DFT results

crystal; case; theory; remark; result
aqueous-phase Ti–N bond scission by F⁻ in the model cluster TiF3-NHTi(OH)3 for the oxidised surface of titanium nitride; with 3 extra explicit water molecules and 1 M etchant, route where the new group first attaches to the metal; PBE0-D3(BJ)/SMD//B3LYP-D4; "this method missed its lab check; includes the metal's uptake of water; the metal may hold too few waters; forms with a further bridge, which can be much lower, were left out"; "Gibbs energy change ΔG for forming the prereaction complex from the separated reactants at 25 °C -59.8 kJ mol⁻¹; Gibbs energy of activation Δ‡G for TS1 measured from the isolated reactants (formation of the Ti-F bond, 25 °C) -37.2 kJ mol⁻¹; free energy at 25 °C of the intermediate with the bond unbroken and a new non-aqua ligand on the metal centre, relative to the isolated reactants -85.1 kJ mol⁻¹; free energy of the product complex with respect to the isolated reactants at 25 °C -141.8 kJ mol⁻¹"
cleavage of the Si–O bond in Si(OH)2F-OH by aqueous H2F3⁻; with 3 extra explicit water molecules and 1 M etchant, via an associative route; ωB97M-V/C-PCM//B3LYP-D4; this method missed its lab check; "Gibbs energy change ΔG for forming the prereaction complex from the separated reactants at 25 °C 6.0 kJ mol⁻¹; Gibbs energy of activation Δ‡G for TS1 measured from the isolated reactants (formation of the Si-F bond, 25 °C) 33.1 kJ mol⁻¹; ΔG(INT1, adduct) at 25 °C relative to separated reactants 7.9 kJ mol⁻¹; Gibbs free energy of TS2 (3 H transfers) relative to the separated reactants at 25 °C 30.3 kJ mol⁻¹; Gibbs free energy of the second intermediate (adduct) relative to the separated reactants at 25 °C 14.0 kJ mol⁻¹; free energy of the third transition state (Si-O bond breaking) with respect to the isolated reactants at 25 °C 16.9 kJ mol⁻¹"